Computed values

Compound	Space group	Functional	Result
Cs2Tl3Br5	C2/m	PET-MAD-S 1.6+D3(BJ) (machine-learned potential)	shear modulus (VRH average) 3.89 GPa; Young's modulus E in the Hill approximation 10.73 GPa; highest phonon frequency at q = 0 for the cell used in the calculation 101.6 cm⁻¹; VRH Poisson's ratio 0.378; longitudinal sound velocity v_l (polycrystalline) 1.953 km s⁻¹; speed of sound (shear waves, polycrystal) 0.864 km s⁻¹
B8P2As2Bi3Sb	Pm	PET-OMAD-S (machine-learned potential)	shear modulus (VRH average) 67.97 GPa; Young's modulus E in the Hill approximation 169.4 GPa; highest phonon frequency at q = 0 for the cell used in the calculation 756.3 cm⁻¹; ΔH_mix relative to B4PAsSb2 (R3m) and B4PAsBi2 (R3m) 0.681 meV atom⁻¹; VRH Poisson's ratio 0.246; longitudinal sound velocity v_l (polycrystalline) 5.433 km s⁻¹
NbV7Pd	Imm2	MACE-MPA-0 (machine-learned potential)	shear modulus (VRH average) 48.76 GPa; Young's modulus E in the Hill approximation 134.2 GPa; highest phonon frequency at q = 0 for the cell used in the calculation 248.4 cm⁻¹; ΔH_mix relative to Nb8Pd (I4/mmm) and V8Pd (I4/mmm) 14.62 meV atom⁻¹; VRH Poisson's ratio 0.377; longitudinal sound velocity v_l (polycrystalline) 5.814 km s⁻¹
Pt3Pd7	C2/m	EAM (force field)	shear modulus (VRH average) 61.77 GPa; Young's modulus E in the Hill approximation 171.0 GPa; VRH Poisson's ratio 0.385; longitudinal sound velocity v_l (polycrystalline) 4.671 km s⁻¹; speed of sound (shear waves, polycrystal) 2.024 km s⁻¹; Θ_D (elastic) 278.2 K
TiRu3RhAl3	P4mm	SevenNet-0 (machine-learned potential)	shear modulus (VRH average) 64.01 GPa; Young's modulus E in the Hill approximation 174.1 GPa; elastic tensor component C11 284.8 GPa; elastic tensor component C12 166.6 GPa; elastic tensor component C13 165.5 GPa; elastic tensor component C33 297.7 GPa
Hg4SeS3	Cm	r²SCAN	shear modulus (VRH average) 13.91 GPa; Young's modulus E in the Hill approximation 38.49 GPa; ΔH_mix relative to HgSe (P63mc) and HgS (P63mc) 4.457 meV atom⁻¹; VRH Poisson's ratio 0.383; longitudinal sound velocity v_l (polycrystalline) 3.122 km s⁻¹; speed of sound (shear waves, polycrystal) 1.358 km s⁻¹
Hf2Rh2In	P4/mbm	PET-MAD-S 1.6 (machine-learned potential)	shear modulus (VRH average) 56.08 GPa; Young's modulus E in the Hill approximation 150.2 GPa; elastic tensor component C11 214.9 GPa; elastic tensor component C12 133.0 GPa; elastic tensor component C13 117.6 GPa; elastic tensor component C33 235.7 GPa
Ba2Sr2Se3Te	I4/mmm	vdW-DF-C09	shear modulus (VRH average) 25.20 GPa; Young's modulus E in the Hill approximation 63.15 GPa; elastic tensor component C11 102.2 GPa; elastic tensor component C12 10.09 GPa; elastic tensor component C13 12.79 GPa; elastic tensor component C33 107.7 GPa